DFT results

DFT-r2SCAN run on zirconia in Pca2_1, Na atom occupying a Zr lattice site (remark: this charge state isn't settled) finished: closest sodium–oxygen distance, charge state +1 = 2.18 angstrom, displacement of Na from the lattice site in charge state +1 = 0.31 angstrom
DFT-r2SCAN run on alpha-quartz GeO2 in P3121, Na on Ge's site (remark: this charge state isn't settled) finished: closest sodium–oxygen distance, charge state +3 = 2.18 angstrom, displacement of Na from the lattice site in charge state +3 = 2.29 angstrom, closest sodium–oxygen distance, charge state +2 = 2.16 angstrom, displacement of Na from the lattice site in charge state +2 = 2.05 angstrom, closest sodium–oxygen distance, charge state -1 = 2.34 angstrom, displacement of Na from the lattice site in charge state -1 = 1.25 angstrom
DD-RSH-CAM run on HZO in P-1, Na atom occupying a Hf lattice site, an ordered alloy finished: closest sodium–oxygen distance, charge state -3 = 2.20 angstrom, displacement of Na from the lattice site in charge state -3 = 0.07 angstrom